Computed values

rock-salt TlCl
functional: r²SCAN+rVV10
E_form: -1.2 eV per atom
observed: TlCl (Pm-3m): formation enthalpy = -205.2 kJ/mol (298 K)